| crystal | space group | system | theory | remark | result |
|---|---|---|---|---|---|
| Nb<sub>2</sub>Ti | Fd-3m | - | hybrid DFT (HSE06) | - | calculated E<sub>gap</sub> 0.00 eV |
| TiRuAgPt | Pmmm | - | DFT (PBEsol) | without LO-TO splitting | highest optical phonon frequency at Γ 231 1/cm |
| InNaSeTe | I2<sub>1</sub>2<sub>1</sub>2<sub>1</sub> | - | DFT (PBEsol) | - | formation enthalpy -0.64 eV/atom |
| CdTl4P4S | R3m | on the lattice of CdIn4P4S | DFT (r2SCAN) | without LO-TO splitting | highest optical phonon frequency at Γ 330 1/cm |